| crystal | symmetry | case | functional | remark | formation enthalpy [eV] |
|---|---|---|---|---|---|
| Sc3CoAl5 | Amm2 | neutral Al vacancy (6-fold site), 36-atom cell, from the pure elements | GGA-PBEsol | - | 2.10 |
| HfSnS2Te2 | P3m1, trigonal | neutral point defect V_S (site 1 of 4), relative to the pure elements, supercell of 36 atoms | rVV10 | - | 3.70 |
| Ni3Al8 | C2/m, monoclinic | neutral point defect V_Al (site 4 of 4), Al-rich case, periodic cell with 33 atoms | r²SCAN | doubtful: it includes the strain energy of another functional's geometry | 0.21 |
| CdHgZn2Se4 | P-42m | neutral Hg vacancy, 32-atom cell, from the pure elements | HSE | doubtful: it includes the strain energy of another functional's geometry | 3.11 |
| Ga3Al3P5As | P2, monoclinic | neutral point defect V_P (site 2 of 3), relative to the pure elements, supercell of 24 atoms | LDA | doubtful: it includes the strain energy of another functional's geometry | 3.80 |
| Pt3SSe2Te3 | Cm, monoclinic | neutral point defect V_Se (site 2 of 2), relative to the pure elements, supercell of 27 atoms | rVV10 | - | 1.61 |
| Sc3PdCu8 | P3m1, trigonal | neutral point defect V_Sc (next to 12 Cu, 3 Pd and 1 Sc), relative to the pure elements, supercell of 36 atoms | GGA-PBEsol | - | 3.54 |
| Cu4TlS3 | P4/mmm | neutral S vacancy (8-fold site), 32-atom cell, from the pure elements | PET-OMat-S (machine-learned potential) | - | 1.51 |
| Sr2Zn4AlGe3 | P-4m2, tetragonal | neutral point defect V_Zn (site 1 of 3), relative to the pure elements, supercell of 30 atoms | AM05 | doubtful: it includes the strain energy of another functional's geometry | 0.99 |
| Ag14GaGe | Amm2 | neutral O interstitial, 32-atom cell, from the pure elements | r²SCAN | - | -1.24 |
| ZrCu6Ga6 | C2/m, monoclinic | neutral point defect Cu_Ga (site 3 of 3), relative to the pure elements, supercell of 26 atoms | LDA | doubtful: it includes the strain energy of another functional's geometry | 0.62 |
| MgZnSiO4 | C2/m | neutral Zn-on-Mg antisite (site 1 of 2), 28-atom cell, from the pure elements | LDA | doubtful: it includes the strain energy of another functional's geometry | 3.03 |